Computed values

[ωB97X-D3(BJ)] gaseous CoCl(NH2)⁻, triplet, anion of: amidochlorocobalt: internuclear separation R(Co–Cl) = 2.198 angstrom, internuclear separation R(Co–N) = 1.883 angstrom, angle between the Co–Cl and Co–N bonds = 175 °
[CCSD(T)//ωB97X-D3(BJ)] the gas-phase dissociative ionization e⁻ + GeF → Ge⁺ + F + 2 e⁻ (remark: not checked against measurements): 0 K thermochemical threshold energy = 13.03 eV
[rev-vdW-DF2] *CFO → *CO + *F over Co(0001) (remark: not checked against measurements): energy of reaction with all species adsorbed separately = -1.33 eV
[HSE06 hybrid DFT] α-quartz SiO2 (P3221), Hf on Si's site next to interstitial O, charge -1, spin 1/2, about C1 symmetry, nucleus: O with 2 Si at 1.59 to 1.61 Å, 2.61 Å from the atom with the most spin: ¹⁷O HFC principal value Aii (lowest in magnitude) = -8.81 MHz, ¹⁷O principal hyperfine coupling constant (middle by magnitude) = -8.86 MHz, principal component of A(¹⁷O) with the largest absolute value = -17.3 MHz, core-polarization contribution to the ¹⁷O isotropic hyperfine coupling constant = 1.88 MHz
[r²SCAN+rVV10] dichloro(tetramethylethylenediamine)cobalt adsorbed on hydroxylated α-Al2O3(0001), with 15.3 bridging OH per nm², coverage 0.73 per nm², intact: slab deformation energy = 0.15 eV, adsorbate preparation energy = 0.04 eV, adsorbate-surface interaction energy E_int at the adsorbed geometry = -1.30 eV, Ec^nl contribution to E_ads = -0.51 eV
[LAK on r²SCAN geometries] amorphous InGaZnO4 (cooled at 270 K/ps), O atom (of a hydroxyl; neighbours Zn at 2.09 Å (which has 4 O), In at 2.18 Å (5 O), In at 2.23 Å (5 O); H at 1.027 Å; 1.03 Å from the defect) at interstitial H (charge +1; as a hydroxyl; nearest metals In at 2.4 Å, In at 2.6 Å, Zn at 2.8 Å, Zn at 2.8 Å and Ga at 2.8 Å) (remark: such values missed their lab check; a learned potential made the glass; the sign means little, as η is near 1): nuclear quadrupole coupling constant C_Q of ¹⁷O = 3.41 MHz, η (EFG) = 0.95
[r2SCAN meta-GGA] gallium nitride, complex formed by a missing Ga atom and substitutional F on the N site, charge -1, atom: Ga with 3 N at 1.89 to 1.91 Å and 1 F at 2.06 Å, 2.1 Å from the defect: Ga Bader charge q (ground state) = 1.65 e, defect-induced change in the Bader charge on gallium = 0.04 e
[rev-vdW-DF2] SiClI3 adsorbed on Si-terminated ZrSi2(021) (axes c < a < b) (remark: this method missed its lab check; some starts fell apart, so it may be short-lived): adsorption energy (negative values indicate binding) = -0.91 eV, formation energy relative to HCl(g), SiH4(g), HI(g) and H2(g) = -3.67 eV